SrMn₂Te₃ (space group No. 164) was studied in GGA-PBEsol (remark: not the ground state), where its DOS near E_F (about ±0.2 eV) equals 0.397 states/eV per atom, its spin polarization near the Fermi level equals 21.60 % and its maximum local spin moment equals 4.201 Bohr magnetons.
Within LDA+U, Pb₂FeTaO₆ (space group No. 25) (uniaxially strained by +2% along [001]) (remark: not the ground state) is found to have a net magnetization of 0.50 μB per atom.
Within GGA-PBEsol, LiY₂Cu₂ (space group No. 127) (P = 8 GPa) (remark: doubtful) is found to have a DOS near E_F (about ±0.2 eV) of 0.721 states/eV per atom.
Li2GeTe3 (space group Imm2) was studied in HSE, where its a-axis length equals 4.265 Å, its cell parameter along the b axis equals 13.15 Å, its lattice parameter c equals 6.447 Å, its ρ_calc equals 4.310 g/cm^3 and its mean nearest-neighbour distance equals 2.616 Å.
ordered Sc₀.₈Ga₀.₂N (space group No. 87) was studied in r²SCAN, where its ρ_calc equals 4.771 g/cm^3, its mean nearest-neighbour distance equals 2.211 Å, its a-axis length equals 7.046 Å, its lattice parameter c equals 4.481 Å and its ⟨d_NN⟩ (Ga site, 6-fold coordination) equals 2.218 Å.
Within r²SCAN, KTlC₂O₆ (space group No. 148) (remark: doubtful) is found to have an orientationally averaged effective hole mass (harmonic average) of 3.244 m0.
AgInTe2 (space group I-42d) was studied in GGA-PBEsol, where its formation energy equals -0.22 eV per atom. Experiment gives it a formation enthalpy of -0.3187 eV/atom.
Fe5Al4Si (space group P4/mmm) was studied in BEEF-vdW, where its net magnetization equals 0.23 μB per atom.
AgCuAu₃Sn₃ (space group No. 156) (+3% (101̄0) biaxial strain, out-of-plane dimension fixed) was studied in r²SCAN, where its DOS near E_F (about ±0.2 eV) equals 0.371 states/eV per atom and its average in-plane stress (σ_xx + σ_yy)/2 (tensile > 0) equals 4.961 GPa.
Within GGA-PBEsol, SnPd₂Te₃Se₃ (space group No. 156) (remark: doubtful: it relaxed to a cell whose proportions differ from the given one's by over 8%) is found to have a formation energy of -0.30 eV per atom.
Within optB88-vdW, Zn₃Pt₂Ga₄ (space group No. 12) is found to have a calculated energy gap of 0.00 eV.
Within HSE, MgZn₆S₆Se (space group No. 160) (-2% isotropic strain within the (0001) plane) is found to have a calculated direct gap E_g,dir of 2.772 eV.
Within PET-MAD-S 1.6 (machine-learned potential), Y₂NBi (space group No. 129) is found to have an elastic stiffness c44 of 22.32 GPa and a VRH Poisson's ratio of 0.335.
Within rev-vdW-DF2, BiSF (space group P3m1) is found to have a cell volume per atom of 20.4 A^3/atom.
VSnS3Se (space group Ima2) was studied in r²SCAN, where its cell volume per atom equals 22.3 A^3/atom.
Within SevenNet-0 (machine-learned potential), FeRu₃Al₁₂ (space group No. 38) (-1.5% isotropic strain within the (001) plane) is found to have an elastic strain energy of 2.632 meV atom⁻¹ and an average in-plane stress (σ_xx + σ_yy)/2 (tensile > 0) of -1.690 GPa.